Calculated properties

r²SCAN-D4/SMD//B3LYP-D4 gives the aqueous cleavage of the Si-Si bond of Si(SiH3)2(OH)-SiH3 (a cluster model of silicon) by water (helped by NH3) (3 further explicit waters, etchant at 1 mol/L, associative path) (remark: this method missed its lab check; no saddle was found, so a constrained structure stands in for it) a Gibbs energy of the second transition state relative to the separated reactants (Si-Si breaks, 25 °C) of 80.4 kJ/mol.
PBE0-D3(BJ)/SMD//B3LYP-D4 predicts that the aqueous cleavage of the Si-O bond of Si(OH)3-OH by HF with acetic acid (associative reaction path, 1 M etchant as a preformed complex, 3 added explicit waters) (remark: this method missed its lab check; in ωB97M-V/SMD it lies below a neighboring minimum, so is no barrier from that side) has a Gibbs energy of the second transition state relative to the separated reactants (H transfer, 25 °C) of 26.4 kJ/mol.
LC-ωPBE-D3(BJ)/SMD//B3LYP-D4 predicts that the zirconium silicate model compound Si(OH)3-OZr(OH)3 undergoing H3PO4-facilitated Si–O hydrolysis in water (3 additional explicit water molecules, 1 M etchant, associative mechanism) (remark: this method missed its lab check; in ωB97M-V/SMD it lies below a neighboring minimum, so is no barrier from that side; includes the metal's uptake of water; the metal may hold too few waters; forms with a further bridge, which can be much lower, were left out) has a Gibbs energy of the second transition state relative to the separated reactants (H transfer, 25 °C) of 3.0 kJ/mol.
DLPNO-CCSD(T)/CBS//B3LYP-D4 plus ωB97M-V/SMD solvation gives the aqueous cleavage of the Si-Sb bond of SiH2(OH)-SbH2 (a cluster model of antimony-doped silicon) by HF2⁻ (3 further explicit waters, etchant at 1 mol/L, associative path) (remark: this method missed its lab check; in ωB97M-V/SMD it lies below a neighboring minimum, so is no barrier from that side) a Gibbs energy of the second transition state relative to the separated reactants (Si-Sb breaks and H transfer, 25 °C) of 27.4 kJ/mol.